The reaction [C5H13O2Si]* + Hf(NMe2)4 → NMe2* + [C5H13O2Si]Hf(NMe2)3* (Hf(NMe2)4 = tetrakis(dimethylamido)hafnium) at a full inhibitor layer of trimethoxy(propyl)silane (bound by Si(nPr)(OMe)3 → SiC5H13O2* + CH2O* + ½ H2; 2.0 per nm²) on bare Mo(110) surface (in-plane cell area 1.54 nm², pressure of the gas 10 Pa) was studied in transition-state theory on rev-vdW-DF2//r2SCAN+rVV10 (remark: not checked against measurements; a product has no bond to the surface, and might desorb; an unconfirmed saddle; other bonds change too; with estimated vibrations), where its log10 of the site-normalised net rate (s⁻¹) at 150 °C, parallel reactions not considered equals -27.6, its log10 of the site-normalised net rate (s⁻¹) at 250 °C, parallel reactions not considered equals -23.5 and its log10 of the site-normalised net rate (s⁻¹) at 350 °C, parallel reactions not considered equals -20.7.

Within PBEsol on r2SCAN+rVV10 geometries, the polar orthorhombic phase (Pca21) of bulk ZrO2 (zero external stress) (remark: not checked against measurements) is found to have a calculated band gap of 3.83 eV.

Within ωB97M-V//r2SCAN+rVV10, the etch step (*Si)3SiH + Cl2(g) → (*Si)2SiHCl + *SiCl (Cl2 breaking the Si-Si back bond) on Si(111), with one H on each top Si atom (1.15 nm² cell) (remark: not checked against measurements; a ligand bridges two atoms, which the equation doesn't show; other bonds change too) is found to have an energy of the product relative to the separated reactants of -0.71 eV.

Within transition-state theory on ωB97M(2)//PBE0-D3(BJ), the gas-phase reaction Si2Cl6 + HF → SiFCl3 + SiHCl3 (remark: not checked against measurements; the barrier from the reactants' complex may be much higher) is found to have a log10 of the pseudo-first-order rate constant in s⁻¹ at 100 Pa of co-reactant and 200 °C of -17.0, a log10 of the pseudo-first-order rate constant in s⁻¹ at 100 Pa of co-reactant and 300 °C of -13.5 and a log10 of the pseudo-first-order rate constant in s⁻¹ at 100 Pa of co-reactant and 400 °C of -11.0.

Within r2SCAN+rVV10, the reaction Ti* + F* + SiCl4(g) → TiCl* + SiFCl3(g) at a top Ti atom (originally bonded to 4 O and 2 F) on fluorinated anatase TiO2(101), with 10.3 F per nm² (1.16 nm² cell) (remark: not checked against measurements) is found to have a ΔE_rxn for the ligand-uptake step of -0.33 eV.

Within ωB97M-V//ωB97X-D3(BJ), gaseous IrBr2⁺ (quintet, cation of: iridium dibromide) (remark: the singlet is spin-contaminated, so the true gap may differ much; a ground state's spin is unsure) is found to have an electronic energy of the S = 0 state relative to the S = 2 state of 0.29 eV.

the gas-phase reaction Ir(CH2CHCHCH2)Cp → Ir(CH2CHCHCH2) + Cp was studied in r2SCAN-D4//PBE0-D3(BJ) (remark: not checked against measurements), where its reaction enthalpy Δ_rH at T = 298 K equals 497.9 kJ mol⁻¹.

C in place of one Si atom 0.4 Å below the Si-terminated TaSi2(10-12) surface (C relaxes off the site) was studied in r2SCAN+rVV10 on rescaled rev-vdW-DF2 geometries (remark: the same calculation in rev-vdW-DF2 missed its lab check on pure metals), where its ΔE_sub for C replacing Si, with μ(C) = E(CH4, gas) − 2 E(H2, gas) and μ(Si) = E(solid Si) per atom equals 3.38 eV and its energy of the impurity at this site relative to the same kind of site 4.2 Å deep (negative means more stable here) equals -1.13 eV.

Within DFT-HSE06, Al substituting for Mo in free-standing monolayer 2H-MoTe2 (remark: such sites, shapes and spins missed their lab check) is found to have a nearest-neighbour Al–Te distance in charge state +1 of 2.67 angstrom, a net atomic charge of Al from Bader analysis, charge state +1 of 1.94 e, a nearest-neighbour Al–Te distance in charge state 0 of 2.76 angstrom, a net atomic charge of Al from Bader analysis, charge state 0 of 1.98 e, a nearest-neighbour Al–Te distance in charge state -1 of 2.75 angstrom and a net atomic charge of Al from Bader analysis, charge state -1 of 1.99 e.

Within PBE0-D3(BJ)//ωB97X-D3(BJ), the gas-phase ligand exchange SiCl4 + AlH(CH3)2 → SiHCl3 + Al(CH3)2Cl (remark: not checked against measurements) is found to have a ΔH_TS (298 K, singlet, step 2 of 2, vs. separated reactants) of -17.6 kJ mol⁻¹.

CHCCCH on Ru(10-15) was studied in detailed balance with unit sticking on r2SCAN+rVV10//rev-vdW-DF2 (remark: the same calculation in rev-vdW-DF2 missed its lab check on binding energies), where its common logarithm of the desorption rate coefficient k_des in s⁻¹ at 200 °C equals -39.3, its common logarithm of the desorption rate coefficient k_des in s⁻¹ at 300 °C equals -29.3 and its common logarithm of the desorption rate coefficient k_des in s⁻¹ at 400 °C equals -22.2.

polar orthorhombic (Pca21) ZrO2 with 12.5% Ge on the cation sites, the dopants filling adjacent cation planes in turn, normal to the a axis (no applied stress, Zr28Ge4O64 supercell, polarization reversed uniformly by way of the tetragonal phase) was studied in r2SCAN+rVV10, where its volume per cation at the transition state equals 33.51 Å3 and its calculated band gap (at the transition state) equals 3.87 eV.

an isolated pair of neutral Zn and Te atoms (lowest electronic state found, positive if the Te end is positive) was studied in scalar-relativistic r2SCAN, where its permanent dipole moment (PDM) at R = 0.7 Å equals 2.48 D, its permanent dipole moment (PDM) at R = 0.8 Å equals -0.63 D, its permanent dipole moment (PDM) at R = 0.9 Å equals 0.39 D, its permanent dipole moment (PDM) at R = 1 Å equals 0.41 D, its permanent dipole moment (PDM) at R = 1.1 Å equals -0.01 D and its permanent dipole moment (PDM) at R = 1.2 Å equals -0.55 D.

Within r2SCAN+rVV10//rev-vdW-DF2, the loss of one F atom from adsorbed CF3C(O)2CHC(O)CF2O to the Cu(111) surface, leaving CF3C(O)2CHC(O)CFO* and F* (remark: not checked against measurements) is found to have a reaction energy at infinite separation of the adsorbed species of -0.62 eV.

Within CCSD(T)//ωB97X-D3(BJ), the gas-phase dissociative ionization e⁻ + LaCl2(SH) → LaCl(SH) + Cl⁺ + 2 e⁻ (remark: not checked against measurements) is found to have a thermodynamic threshold energy at 0 K of 18.21 eV.

Within LDA on r2SCAN geometries, slip along [1-10] on the (001) plane of PTa in I41md, no. 109 (glide plane in the 1.90 Å interlayer gap) (remark: not checked against measurements) is found to have a γ_usf with in-plane atomic positions held fixed and relaxation along the plane normal of 1962 mJ/m².

Within ωB97M-V//r2SCAN+rVV10, the reaction OctSH → C8H17S* + H* (by S-H scission, opening one of the surface's Si-O bonds; OctSH = 1-octanethiol) on model SiOCH: methylated a-SiO2, 2.8 Si-CH3 nm⁻², 1.4 OH nm⁻² (2.90 nm² surface unit cell) (remark: not checked against measurements; one patch of a glass that a learned potential made; the slab may have a lower form) is found to have a reaction energy with the products still adsorbed, referenced to the separated reactants of -0.63 eV.

An O atom (bonded to 1 Ga and 2 Zn; 2.79 Å from the defect) at an O vacancy (charge +2; the missing O was bonded to 1 In, 1 Ga and 2 Zn; nearest metals In at 2.2 Å, Zn at 2.6 Å, Zn at 2.8 Å, Ga at 2.9 Å and Zn at 3.0 Å) in amorphous In-Ga-Zn oxide (In:Ga:Zn = 5:1:6) was studied in HSE06 on r2SCAN geometries (remark: such values missed their lab check; a learned potential made the glass; the structure isn't a minimum in HSE06), where its ¹⁷O quadrupolar coupling constant C_Q equals -3.94 MHz.

Within DFT-r2SCAN, the 12 O atoms (those within 4 Å of the defect) at an O vacancy holding one H (charge +1; as H on metal; the missing O was bonded to 2 In and 2 Zn; nearest metals Zn at 1.7 Å, In at 2.5 Å, In at 2.7 Å, Zn at 2.8 Å and Ga at 3.1 Å) in amorphous 5:1:3 indium-gallium-zinc oxide (remark: not checked against measurements; a learned potential made the glass; includes a lasting rearrangement of the glass; without the cell's charged background, about 0.2 eV higher per unit of positive charge) is found to have a mean initial-state O 1s core-level shift (CLS) in binding energy vs. the same atoms without the defect of -0.06 eV.

Within DFT-PBEsol, (In, Nb) co-doped monoclinic HfO2 (P21/c) with 3.12% In and 3.12% Nb on the cation sites (fully relaxed, single Hf30InNbO64 SQS) (remark: not checked against measurements) is found to have an energy relative to the polar orthorhombic Pca2_1 phase of -57.4 meV per formula unit.

dissociation of adsorbed P2 into 2 P adatoms on the Si-terminated NbSi2(10-12) surface was studied in harmonic transition-state theory on r2SCAN+rVV10//rev-vdW-DF2 (remark: the same calculation in rev-vdW-DF2 missed its lab check on barriers), where its log10 k_b (s⁻¹ per site, unit coverages) at 300 °C equals 4.0.

Within DFT-r2SCAN, an O atom (bonded to 1 In and 2 Ga; 2.95 Å from the defect) at an O vacancy (charge 0; the missing O was bonded to 3 In and 1 Ga; nearest metals Ga at 1.8 Å, In at 2.0 Å, In at 2.3 Å, In at 2.6 Å and Ga at 3.6 Å) in amorphous InGaZnO4 (remark: not checked against measurements; a learned potential made the glass; it may ionize in a larger cell; with the core hole its sign may differ) is found to have an O 1s BE shift (initial state only) vs. mean O BE of the defect-free film of 0.36 eV and an initial-state chemical shift of the O 1s XPS binding energy from the same atom's defect-free value of 0.07 eV.

polar orthorhombic (Pca21) ZrO2 with La on 12.5% of the cation sites and compensating vacancies on 3.12% of the O sites (stress-free, one quasi-random Zr28La4O62 cell) was studied in r2SCAN+rVV10 (remark: not checked against measurements; the polar phase is strongly distorted), where its Hill-averaged bulk modulus equals 193 GPa and its arithmetic mean of the Voigt and Reuss shear moduli equals 82 GPa.

a (110) superlattice of rock-salt MgO and BeO (2 and 1 cation planes in turn, stress-free, space group P21/m, pseudocubic axes a ≤ b, single domain at 0 K and fixed strain) was studied in DFT (LDA) (remark: not checked against measurements; r2SCAN+rVV10 misses the rise in permittivity seen in real (Be,Mg)O films), where its out-of-plane ε_r between E = ±1 MV/cm equals 7.60, its field-induced out-of-plane polarization at 1 MV/cm equals 0.58 μC/cm² and its stored energy density at an out-of-plane field of 1 MV/cm equals 0.29 J/cm³.